DFT results

Formula & Symmetry & Theory & Average distance from Ni to its 10 nearest neighbors [Å] & Average distance from Pt to its 10 nearest neighbors [Å] \\
\hline
Ni5Pt3GeSi7 & Pm, no. 6 & DFT-PBE & 2.573 & 2.614 \\